Computed values

According to r²SCAN, the (100) surface of LiCaSb (Pnma) (ending in Ca over Li) has an offset of the empty surface band minimum below the bulk CBM of 0.24 eV and a scalar surface stress ½ Tr f (positive if tensile) of 0.0 N/m.
At the r²SCAN with HSE06 band edges level, a N-on-O substitution in rhombohedral PtZnSr3O6 (R-3c) shows an emission FWHM at 300 K for electron capture in charge state 0 of 0.54 eV.
At the r²SCAN level, a (100) slab of monoclinic CuCaBaO3 (C2/m) (top layer BaCaO2, then Cu2O2) shows a scalar surface stress ½ Tr f (positive if tensile) of 2.2 N/m.
According to r²SCAN, a (001) slab of orthorhombic Al5V2Ge5 (Cmcm) (top layer Ge, then Al) has an electron work function of 4.53 eV.